Calculated properties

Within HSE06 hybrid DFT, Au3Bi4La3 (1 1 0) (space group I-43d) (2 Bi termination above LaAu, from the bulk band edges) is found to have an ionization potential of 4.86 eV.